Within r2SCAN, tetragonal Fe₃MnHf₄ (space group P4/mmm, #123) is found to have a DOS within ~0.4 eV of E_F of 0.441 states/eV per atom, a degree of spin polarisation around E_F of -40.24 % and a largest local magnetic moment (spin contribution) of 0.715 μ_B. Substitutional Au on the Pd site (site 2 of 7) in orthorhombic Pd₁₃Pt₃ (space group Amm2, #38) (1 in 26) was studied in r2SCAN-L, where its DOS within ~0.4 eV of E_F equals 1.644 states/eV per atom. Substitutional Mo on the vanadium site in orthorhombic CrVB₂ (space group Amm2, #38) (1 in 7) was studied in HSE12s, where its DOS within ~0.4 eV of E_F equals 0.329 states/eV per atom. Sc substituting for Zr in YZr3N4 (space group Pm-3m) (1 in 12) was studied in BEEF-vdW, where its DOS within ~0.4 eV of E_F equals 0.295 states/eV per atom. Au6In2BiSb3 (space group Pm) was studied in optB88-vdW, where its DOS within ~0.4 eV of E_F equals 0.363 states/eV per atom. hexagonal AuCuO₂ (space group P6₃/mmc, #194) was studied in BEEF-vdW, where its DOS within ~0.4 eV of E_F equals 0.592 states/eV per atom, its degree of spin polarisation around E_F equals 3.84 % and its largest local magnetic moment (spin contribution) equals 0.657 μ_B. Substitutional In on the Sn site (6-fold site) in rhombohedral Sn₄SbP₂ (space group R-3m, #166) (1 in 16) was studied in HSE06 (remark: doubtful), where its DOS within ~0.4 eV of E_F equals 0.311 states/eV per atom. Substitutional Re on the W site (next to 3 Mo, 2 Nb and 3 W) in monoclinic Mo₅W₅Nb₂ (space group C2/m, #12) (20% Re) was studied in r2SCAN, where its DOS within ~0.4 eV of E_F equals 0.469 states/eV per atom. Within r2SCAN, a neutral vacancy on the Co sublattice (next to 8 Co and 4 Pd) in tetragonal Pd₃Co₅ (space group I4/mmm, #139) (32-atom cell) is found to have a DOS within ~0.4 eV of E_F of 0.836 states/eV per atom, a degree of spin polarisation around E_F of -68.59 %, a M_tot per cell of 42.35 μ_B and a largest local magnetic moment (spin contribution) of 2.186 μ_B. Within r2SCAN, Ga substituting for Sc (next to 2 As, 3 Sb and 1 Te) in Sc4Sb2AsTe (space group P2/m) (1 in 16) is found to have a DOS within ~0.4 eV of E_F of 0.271 states/eV per atom. tetragonal Ir₂LaGeP (space group P4/nmm, #129) was studied in HSE06, where its DOS within ~0.4 eV of E_F equals 0.364 states/eV per atom. A neutral Ba vacancy (next to 7 Ag) in Ba4Ag3Cu (space group Pmm2) (32-atom cell) was studied in PBEsol, where its DOS within ~0.4 eV of E_F equals 0.732 states/eV per atom. Substitutional Cd on the Mg site (next to 4 Au, 4 Ir and 6 Mg) in tetragonal Au₂IrMg₃ (space group P4/mmm, #123) (1 in 12) was studied in HSE06, where its DOS within ~0.4 eV of E_F equals 0.227 states/eV per atom. Within r2SCAN+D3(BJ), Sr3CaRh8 (space group Cm) (remark: doubtful: the average over energy may be far from the value at the Fermi level itself, and can even change the other way) is found to have a DOS within ~0.4 eV of E_F of 1.025 states/eV per atom. trigonal HfSc₂N₃ (space group P-3m1, #164) was studied in BLYP, where its DOS within ~0.4 eV of E_F equals 0.184 states/eV per atom. Substitutional Re on the Si site in Mn5Si3-type Nb₅Si₃ (1 in 12) was studied in PBEsol, where its DOS within ~0.4 eV of E_F equals 0.716 states/eV per atom. Within optB88-vdW, substitutional Sn on the Bi site in tetragonal BiCu₂La₅ (space group I4/mcm, #140) (1 in 4) is found to have a DOS within ~0.4 eV of E_F of 1.209 states/eV per atom. Within SG4, orthorhombic Sc₄CSe₂S (space group Cmmm, #65) is found to have a DOS within ~0.4 eV of E_F of 0.345 states/eV per atom and an energy of mixing ΔE_mix (reference states: Sc₄CSe₃ and Sc₄CS₃, both in space group Cmmm) of 63.62 meV atom⁻¹. Substitutional Au on the Ru site in tetragonal Ni₂RuW (space group I-4m2, #119) (1 in 8) was studied in HISS, where its DOS within ~0.4 eV of E_F equals 0.438 states/eV per atom. A neutral N interstitial defect in monoclinic Mo₂W₃Ta₂ (space group C2/m, #12) (28-atom cell) was studied in r2SCAN, where its DOS within ~0.4 eV of E_F equals 0.485 states/eV per atom. Within r2SCAN, substitutional Hf on the Nb site (next to 8 Mn and 6 Nb) in tetragonal RuMn₂Nb₃ (space group P4/mmm, #123) (1 in 12) is found to have a DOS within ~0.4 eV of E_F of 0.538 states/eV per atom. triclinic V₂Ba₄Se₅S₃ (space group P1, #1) was studied in vdW-DF2, where its DOS within ~0.4 eV of E_F equals 0.395 states/eV per atom, its degree of spin polarisation around E_F equals 94.58 % and its largest local magnetic moment (spin contribution) equals 0.936 μ_B. Substitutional B on the C site (site 1 of 3) in rhombohedral V₂Nb₂C₃ (space group R3m, #160) (1 in 12) was studied in PBEsol, where its DOS within ~0.4 eV of E_F equals 0.597 states/eV per atom. HfZr3Sb2As2 (space group P3m1) was studied in PBEsol, where its DOS within ~0.4 eV of E_F equals 0.306 states/eV per atom. monoclinic Ga₆PdRu₅ (space group C2/m, #12) was studied in PBEsol, where its DOS within ~0.4 eV of E_F equals 0.621 states/eV per atom. Within r2SCAN, a neutral vacancy on the Ga sublattice (next to 2 Ga, 2 Hf and 5 Zr) in monoclinic Ga₂ZrHf (space group C2, #5) (32-atom cell) is found to have a DOS within ~0.4 eV of E_F of 0.609 states/eV per atom. Substitutional Zn on the In site in tetragonal InSc₂Mg (space group P4/mmm, #123) (1 in 8) was studied in r2SCAN+SOC (remark: doubtful: the average over energy may be far from the value at the Fermi level itself, and can even change the other way), where its DOS within ~0.4 eV of E_F equals 0.794 states/eV per atom. Substitutional Ni on the Fe site in rhombohedral Fe₃Te₈ (space group R-3, #148) (1 in 9) was studied in PBEsol, where its DOS within ~0.4 eV of E_F equals 0.692 states/eV per atom, its M_tot per cell equals 3.688 μ_B and its largest local magnetic moment (spin contribution) equals 0.648 μ_B. Substitutional Co on the Si site in tetragonal AlZnBaSi₂ (space group I-4m2, #119) (10% Co) was studied in PBEsol, where its DOS within ~0.4 eV of E_F equals 0.345 states/eV per atom. Within HSEsol, trigonal Sn₃Si₁₁C₂ (space group P3m1, #156) is found to have a DOS within ~0.4 eV of E_F of 0.070 states/eV per atom. A neutral vacancy on the Zn sublattice in rhombohedral Zn₃RhCa₂ (space group R-3m, #166) (24-atom cell) was studied in HSE06, where its DOS within ~0.4 eV of E_F equals 0.424 states/eV per atom. Within HISS, Nb substituting for Ti (next to 2 As and 10 Ti) in Ti3As (space group I-4) (1 in 24) is found to have a DOS within ~0.4 eV of E_F of 0.453 states/eV per atom.